formula & system & theory & remark & result \\
\hline
CH3OH* → CH2OH* + H* on Ru(10-11) & - & r2SCAN+rVV10//rev-vdW-DF2 & the same calculation in rev-vdW-DF2 missed its lab check & activation barrier from the adsorbed reactant 0.51 eV; energy of the transition state relative to the gas-phase reactant -0.46 eV \\
reaction MoO(CH3)Cl3* + H* → MoOCl3* + CH4* on the Mo(110) surface & - & harmonic transition-state theory on optB88-vdW//rev-vdW-DF2 & the same calculation in rev-vdW-DF2 missed its lab check on barriers; only an estimate, as no saddle converged; a reactant or product has no intact minimum & log10 of the backward rate constant in s⁻¹ (300 °C, per site at unit coverages) 0.7 \\
bare W(110) surface & H2 adsorbed on a full inhibitor layer of hexafluoroacetylacetone (enol) (bound by Hhfac → C5HO2F6* + ½ H2; 2.0 per nm²), surface cell area 1.48 nm², p = 10 Pa & transition-state theory on optB88-vdW//r2SCAN+rVV10 & r2SCAN+rVV10 missed its lab check on layers' densities and losses; the adsorbed molecule has a nearly broken bond & log10 of the equilibrium fractional coverage by the intact molecule, ignoring reactions (250 °C) -6.3 \\
neutral V atom interacting with a neutral Re atom in vacuum & lowest state found, referenced to the free atoms & scalar-relativistic Hartree-Fock & not checked against measurements & interaction energy (0.3 Å apart) 9605.6 eV; interaction energy (0.35 Å apart) 6409.5 eV; interaction energy (0.4 Å apart) 4368.4 eV; interaction energy (0.45 Å apart) 3049.0 eV; interaction energy (0.5 Å apart) 2185.3 eV; interaction energy (0.6 Å apart) 1192.8 eV \\